DFT results

- S substituting for Si in the film (site 10, 5 Ti and 3 Si neighbors) of the amorphous Ti0.50Si0.50/Si contact (wide sample 6): a tunnelling model on HSE06 + SOC log10(contact resistivity in ohm-cm²) -8.97
- Ga substituting for Si in atomic plane 4 of the interface between amorphous Ti0.50(Si,Ge)0.50 and Si0.5Ge0.5 (site 1, coordinated by 1 Ge and 3 Si, sample 4): a tunnelling model on r²SCAN (VASP, relaxed) log10(contact resistivity in ohm-cm²) -9.35
- In substituting for Si in the film (site 10, 4 Ti and 3 Si neighbors) of the amorphous Ti0.50Si0.50/Si contact (wide sample 10): a tunnelling model on r²SCAN (VASP, relaxed) log10(contact resistivity in ohm-cm²) -8.90
- B-on-Si defect in atomic layer 4 (site 1, next to 4 Si atoms) of the Si/amorphous Ti0.50Si0.50 junction, sample 1: a tunnelling model on r²SCAN (VASP, relaxed) log10(contact resistivity in ohm-cm²) -9.21
- aluminum impurity occupying germanium site 3 in plane 5, surrounded by 3 Ge and 1 Si, at an amorphous Ti0.50(Si,Ge)0.50 contact on Si0.5Ge0.5 (sample 9): a tunnelling model on r²SCAN (VASP, relaxed) log10(contact resistivity in ohm-cm²) -9.43
- sample 1 of the a-Ti0.62(Si,Ge)0.38/Si0.5Ge0.5 contact stack with As-for-Si substitution at film site 5 (next to 8 Ti and 1 Ge): a tunnelling model on r²SCAN (VASP, relaxed) log10(contact resistivity in ohm-cm²) -8.96
- Sb substituting for Si in atomic layer 2 of the interface between amorphous Ti0.50Si0.50 and Si (site 4, coordinated by 2 Ti and 4 Si, sample 9): a tunnelling model on r²SCAN (VASP, relaxed, spin orbit: False) log10(contact resistivity in ohm-cm²) -9.30
- Se for Si in plane 2 (site 1, with 4 Si as neighbours) at a contact of amorphous Ti0.33Si0.67 on Si, sample 1: a tunnelling model on r²SCAN (VASP, relaxed) log10(contact resistivity in ohm-cm²) -9.38
- a-Ti0.50Si0.50/Si contact sample #1 with Si-site Al in the film (site #7, neighbors 6 × Ti, 2 × Si): a tunnelling model on r²SCAN (our DFT code, unrelaxed) log10(contact resistivity in ohm-cm²) -8.54
- a-Ti0.50Si0.50/Si contact sample #8 with Si-site P in the film (site #13, neighbors 6 × Ti, 1 × Si): a tunnelling model on HSE06 + SOC log10(contact resistivity in ohm-cm²) -9.01
- wide sample 1 of the Si0.5Ge0.5/amorphous Ti0.50(Si,Ge)0.50 interface with In in place of Si at site 1 of layer 3 (surrounded by 2 Ge and 2 Si): a tunnelling model on r²SCAN (VASP, relaxed, force limit: 0.01, spin orbit: False) log10(contact resistivity in ohm-cm²) -9.27
- Sn in a void of the film (site 1, with 4 Ti and 5 Si as neighbours) at a contact of amorphous Ti0.50Si0.50 on Si, sample 23: a tunnelling model on r²SCAN (our DFT code, on VASP's structure) log10(contact resistivity in ohm-cm²) -9.36
- Sb for Si in plane 1 (site 2, with 2 Ge and 2 Si as neighbours) at a contact of amorphous Ti0.50(Si,Ge)0.50 on Si0.5Ge0.5, sample 11: a tunnelling model on HSE06 + SOC log10(contact resistivity in ohm-cm²) -9.19
- Sb for Si in plane 3 (site 1, with 4 Si as neighbours) at a contact of amorphous Co0.50Si0.50 on Si, sample 2: a tunnelling model on HSE06 (VASP, unrelaxed) log10(contact resistivity in ohm-cm²) -9.36
- B-on-Si defect in atomic layer 2 (site 1, next to 4 Si atoms) of the Si/amorphous Ni0.50Si0.50 junction, sample 1: a tunnelling model on r²SCAN (VASP, relaxed) log10(contact resistivity in ohm-cm²) -9.21
- wide sample 3 of the Si0.5Ge0.5/amorphous Ti0.50(Si,Ge)0.50 interface with S in place of Si at site 3 of layer 4 (surrounded by 2 Ge and 2 Si): a tunnelling model on r²SCAN (VASP, relaxed) log10(contact resistivity in ohm-cm²) -9.29